Calculations on Y on a lattice site (Y(C)) in cubic diamond (carbon) (q = -1) with PBEsol (partly with r²SCAN force constants) + T-matrix (remark: not checked against measurements; from a small supercell, whose images affect the defect strongly) yield a resonant phonon-scattering frequency of 3.5 THz.
Calculations on Er incorporated on the Mg sublattice (Er(Mg)) in magnesia (MgO) (q = +1) with PBEsol (partly with r²SCAN force constants) + T-matrix (remark: not checked against measurements; the defect's scattering is probably a little low; a weak resonance can come from the cell's size) yield a resonant phonon-scattering frequency of 3.7 THz.